Calculated properties

Q: What does PET-OMat-S (machine-learned potential) give for SrYPt2Zn2 (P-3m1)?
A: The formation energy is -0.83 eV/atom.